DFT results

oxygen vacancy (V_O) close to the interface between amorphous Al2O3 and amorphous InGa3Zn2O8, site with 1 Ga and 2 Zn neighbors in amorphous InGa3Zn2O8, 2.6 Å away from interface 1; DFT-r2SCAN (remark: one site in one model; one charge is only metastable; the glass itself may hold the carrier; includes a wider rearrangement of the stack; not converged with the cell's size; a lower structure may be missing; the same calculation in HSE06 missed its lab check); thermodynamic transition level ε(+2/+1) relative to the valence band maximum of amorphous InGa3Zn2O8: 2.27 eV; thermodynamic transition level ε(+2/0) relative to the valence band maximum of amorphous InGa3Zn2O8: 1.74 eV
V_O with added N near the a-HfO2/a-InGa3Zn2O8 interface, d_int = 1.0 Å (in a-HfO2, from interface #1); HISS (remark: one site in one model; includes a wider rearrangement of the stack; the same calculation in HSE06 missed its lab check); thermodynamic transition level ε(+4/+3) relative to the valence band maximum of amorphous InGa3Zn2O8: 2.68 eV; thermodynamic transition level ε(+3/-1) relative to the valence band maximum of amorphous InGa3Zn2O8: 3.01 eV